Formula	Symmetry	Case	Method	Remark	Result
rock salt Al0.67Sc0.33N with Si on 6.25% of the cation sites and compensating vacancies on 2.08% of the cation sites	-	stress-free, one quasi-random Al28Sc16Si3N48 cell	LDA	the same calculation in r2SCAN+rVV10 missed its lab check	energy difference from the wurtzite phase, E − E_wurtzite 28.8 meV per formula unit
bare monoclinic HfO2(-111)	-	reaction ZrCl4 → ZrCl3* + Cl* (dissociative adsorption), 1.31 nm² cell	r2SCAN+rVV10	-	Bader charge on the reacting Hf atom in the transition state 2.71 e; Bader charge on the reacting O atom in the transition state -1.29 e; Bader charge on the reacting Zr atom in the transition state 2.48 e; Bader charge on the reacting Cl atom in the transition state -0.71 e
crystalline Si(001) with a nitrided SiO₂ overlayer	-	Si atom (bonded to 4 O at 1.61 to 1.63 Å; bonded to the added O; 1.6 Å into the amorphous SiO2 from the interface) at an N dangling bond (backed by two Si) with O in place of the N (charge 0; 1.9 Å into the amorphous SiO2 from the interface) in a stack	PBEsol ΔSCF on HSE06 geometries	atoms' shifts narrowly missed their lab check; one small model of the interface; the frozen core made Si's shifts 12% too large in test molecules; includes this model's interface dipole	Si 2p core-level shift relative to the mean binding energy inside defect-free Si 3.49 eV; Si 2p ΔBE (initial-state part, ref. mean BE inside the Si without the defect) 1.59 eV; final-state contribution to the Si 2p core-level shift relative to the mean line inside defect-free Si 1.90 eV
antipolar orthorhombic (Pbca) HfO2 with Y on 6.25% of the cation sites and compensating vacancies on 1.56% of the O sites	-	stress-free, one quasi-random Hf30Y2O63 cell	LDA	-	minimum pseudocubic lattice parameter 4.980 Å; intermediate axis length of the pseudocubic unit cell 5.022 Å; longest edge of the pseudocubic cell 5.189 Å
the reaction HF* → F* + H* on Mo(111)	-	-	r2SCAN+rVV10//rev-vdW-DF2	not checked against measurements	ΔE_rxn (species adsorbed separately) -1.59 eV
amorphous In-Zn oxide (In:Zn = 1:3)	-	O atom (neighbours Zn at 1.96 Å (which has 4 O), Zn at 2.08 Å (4 O), In at 2.12 Å (6 O), In at 2.37 Å (5 O); 2.51 Å from the defect) at interstitial H (charge -1; as H on metal; nearest metals Zn at 1.7 Å, In at 1.9 Å, Zn at 2.6 Å, Zn at 2.8 Å and Zn at 3.2 Å)	LAK ΔSCF on r2SCAN geometries	not checked against measurements; a learned potential made the glass; usually not the lowest form at this charge; without the cell's charged background, about 0.2 eV higher per unit of positive charge	O 1s binding energy relative to the average for oxygen in the defect-free film -0.59 eV
W	Im3̄m	Cu solute atom at the (110) surface, unreconstructed, with the step along [1-11], on the vicinal (5 4 -1) surface with terraces 11.6 Å wide, one Cu per 8.2 Å of step, relative to Cu in place of a top-layer W atom in the terrace's middle	RPBE on rescaled PBEsol geometries	not checked against measurements	E_site (solute replacing W at the step edge) -0.45 eV; site energy of the solute embedded in the lower terrace in place of a top-layer tungsten atom at the step foot 0.67 eV; site energy as a step-attached adatom (extra W atom referenced to the bulk) -0.69 eV; site energy as a terrace adatom (extra W atom referenced to the bulk) -0.29 eV
bixbyite In₂O₃	-	Na_In, on the 24d site with 6 O neighbours at a mean 2.19 Å	HSE	a charge may not be stable; the host's gap may be too narrow	(2+/+) defect level above the top of the valence band 0.15 eV; (2+/+) defect level below the bottom of the conduction band 2.46 eV
a 6-atom Au cluster on TiN(111), with a full layer of O in the places of the next N	-	unreacted with the surface	RPBE	the same calculation in r2SCAN+rVV10 missed its lab check; a larger cell may hold a lower, longer shape; an idealized termination	energy of the heaped or upright form less the flat-lying form 0.02 eV
aluminum-containing Σ = 3 (112)[11̄0] symmetrical tilt boundary in face-centred cubic Rh	-	1.41 solute atoms per nm²	r²SCAN	this method missed its lab check	ΔE_seg of the lowest-energy segregation site vs. the most stable bulk Rh site (negative = favourable) -0.09 eV
8-formula-unit anatase TiO₂ cell containing 2 substitutional Al_Ti and 2 interstitial H_i	-	lowest arrangement found, stress-free, space group P21, the ideal anatase cell's axes a ≤ b	LDA	not checked against measurements; includes local shifts around the defects	site-averaged Ti polar displacement δ_a 0.021 Å; avg. Ti polar shift ∥ b 0.021 Å; site-averaged Ti polar displacement δ_c 0.000 Å; P_ion (formal charges) 1.4 μC/cm2
InGaZnO₄	P2/m	(Si_Ga + Fᵢ) complex, Ga and Zn ordered in rows, charge +1, spin 1/2, about C1 symmetry, nucleus: In with 6 O at 2.15 to 2.25 Å, 4.93 Å from the atom with the most spin	HSE	a lower, rearranged state exists	C_Q(¹¹⁵In) 194 MHz; asymmetry parameter η 0.50; Voronoi atomic spin population ρ -0.001 electrons; p-orbital spin population in the atom's PAW sphere -0.001 electrons
gas-phase reaction GeCl4 + HF → GeFCl3 + HCl	-	-	transition-state theory on ωB97M(2)//PBE0-D3(BJ)	not checked against measurements; the barrier from the reactants' complex may be much higher	log10 of the effective first-order rate constant in s⁻¹ for 100 Pa of coreactant at 200 °C -10.0; log10 of the effective first-order rate constant in s⁻¹ for 100 Pa of coreactant at 300 °C -7.7; log10 of the effective first-order rate constant in s⁻¹ for 100 Pa of coreactant at 400 °C -6.0
gas-phase dissociative electron attachment e⁻ + Hmmp → CH3OCH2C(CH3)OH + CH3⁻	-	parent molecule: 1-methoxy-2-methyl-2-propanol	r2SCAN-D4//ωB97X-D3(BJ)	not checked against measurements	E_th (thermochemical, 0 K) 3.33 eV
YPb₃	Pm3̄m	r2SCAN structure	HSE06 + Boltzmann transport with a constant mean free path	the same calculation in r2SCAN missed its lab check	apparent carrier density 1/(e·abs(⟨R_H⟩)) at 295 K 2.99 ×10²² cm⁻³; 295 K Hall mobility per nm of MFP 2.08 cm²/Vs
reaction Al(CH3CH(CH2)CH3)(MeCp)* → Al(MeCp)* + CH3CH(CH2)CH3* on Al/Sc-terminated Al3Sc(111)	-	-	harmonic transition-state theory on RPBE//rev-vdW-DF2	-	log10 of the forward rate constant in s⁻¹ at 200 °C 5.2; log10 of the forward rate constant in s⁻¹ at 300 °C 6.5; log10 of the forward rate constant in s⁻¹ at 400 °C 7.4; lg(k_rev/s⁻¹) at 300 °C, site-normalised, unit coverages 3.0